Calculated properties

A surface Ir atom (bonded to 9 Ir, and to Ti of the adsorbate; level with the adsorbate-free surface's top heavy atom) beside intact adsorbed TiF4 on Ir(111) (clean surface) (adsorbed at an areal density of 0.98/nm²) was studied in r2SCAN ΔSCF on r2SCAN+rVV10 geometries (remark: its lab check passed, but had no case like this), where its EB(Ir 4f7/2) (EF = 0, calibrated to one experimental line) equals 60.39 eV, its Ir 4f7/2 BE shift from the substrate signal equals -0.42 eV, its initial-state contribution to the substrate-referenced iridium 4f7/2 binding-energy shift equals -0.59 eV and its final-state (screening) contribution to the Ir 4f7/2 binding energy shift from the substrate line equals 0.17 eV.